Formula	Space group	Case	Method	Remark	Formation energy [eV]
Cu1 Sc2 Y1	Cmcm	Vac_Sc^0, 32-atom supercell, elemental reference states	vdW-DF2	doubtful: it includes the strain energy of another functional's geometry	1.36